| crystal | symmetry | system | method | remark | result |
|---|---|---|---|---|---|
| Ti2TaN3 | Immm, no. 71 | - | SevenNet-l3i5 (machine-learned potential) | without LO-TO splitting | ω_max(Γ) 517 cm⁻¹ |
| HfC | Fm-3m, no. 225 | using the TaC cell parameters | r2SCAN meta-GGA | - | electronic DOS in a window of about ±0.2 eV centered on the Fermi energy 0.120 states/eV per atom |